Calculated properties

Within r²SCAN, from the optical spectrum, alpha-NaHg is found to have a free-carrier plasma frequency ω_p of 5.09 eV.
ordered Ta0.5Nb0.5S3 in Pm, monoclinic was studied in r²SCAN, from the optical spectrum, where its free-carrier plasma frequency ω_p equals 5.04 eV.
Within r²SCAN, from the optical spectrum, HgCd2 in I4/mmm, tetragonal (wavelength: 886, thickness: 10) is found to have a free-carrier plasma frequency ω_p of 8.01 eV.
TlWO3 in Pm-3m, cubic (wavelength: 633, thickness: 200) was studied in PBEsol, from the optical spectrum, where its free-carrier plasma frequency ω_p equals 5.15 eV.
Sc2MgGaC in P4/mmm, tetragonal was studied in r²SCAN, from the optical spectrum, where its free-carrier plasma frequency ω_p equals 4.12 eV.
Within r²SCAN+rVV10, from the optical spectrum, K2Sr2Pt in R-3m is found to have a free-carrier plasma frequency ω_p of 3.25 eV.
Within r²SCAN, from the optical spectrum, AgS2 in Pa-3, cubic is found to have a free-carrier plasma frequency ω_p of 4.48 eV.
Within r²SCAN+rVV10, from the optical spectrum, BiNbSe2 in P-6m2 (wavelength: 633, thickness: 10) is found to have a free-carrier plasma frequency ω_p of 4.83 eV.
Cu4Zn3Ga in Im-3m was studied in r²SCAN, from the optical spectrum, where its free-carrier plasma frequency ω_p equals 8.84 eV.
Li2YS2 in P-3m1, trigonal was studied in r²SCAN+rVV10, from the optical spectrum, where its free-carrier plasma frequency ω_p equals 3.90 eV.
Within r²SCAN, from the optical spectrum, OsO2Cl in P4/mmm, tetragonal is found to have a free-carrier plasma frequency ω_p of 5.53 eV.
Within r²SCAN, from the optical spectrum, Zr3Cu4Si4 in Immm, orthorhombic is found to have a free-carrier plasma frequency ω_p of 3.44 eV.
Within r²SCAN, from the optical spectrum, Zr2Au2In in P4/mbm, tetragonal is found to have a free-carrier plasma frequency ω_p of 3.44 eV.
Within r²SCAN, from the optical spectrum, RhTe2 in Pnnm, orthorhombic is found to have a free-carrier plasma frequency ω_p of 4.13 eV.
Pt2AlSn2 in P-4m2, tetragonal (wavelength: 633, thickness: 10) was studied in PBEsol, from the optical spectrum, where its free-carrier plasma frequency ω_p equals 6.01 eV.
AgPt3O6 in Cmmm, orthorhombic was studied in r²SCAN, from the optical spectrum, where its free-carrier plasma frequency ω_p equals 2.45 eV.
Au2Zn2Sn in I4/mmm, tetragonal was studied in r²SCAN, from the optical spectrum, where its free-carrier plasma frequency ω_p equals 6.95 eV.
Ga3TaSi2N4 in P-6m2, hexagonal was studied in r²SCAN+rVV10, from the optical spectrum, where its free-carrier plasma frequency ω_p equals 6.94 eV.
LiSnSb2 in P4/mmm, tetragonal was studied in r²SCAN+rVV10, from the optical spectrum, where its free-carrier plasma frequency ω_p equals 8.72 eV.
Within r²SCAN, from the optical spectrum, TaWTe2 in P-6, hexagonal is found to have a free-carrier plasma frequency ω_p of 2.05 eV.
NiCu3Be4 in Im-3m, cubic was studied in r²SCAN, from the optical spectrum, where its free-carrier plasma frequency ω_p equals 8.36 eV.
Li3Pd2Bi2 in R3m, rhombohedral was studied in r²SCAN, from the optical spectrum, where its free-carrier plasma frequency ω_p equals 6.01 eV.
Li2BC in R3m, rhombohedral was studied in r²SCAN+rVV10, from the optical spectrum, where its free-carrier plasma frequency ω_p equals 5.26 eV.
tetragonal CrB was studied in r²SCAN, from the optical spectrum, where its free-carrier plasma frequency ω_p equals 3.42 eV.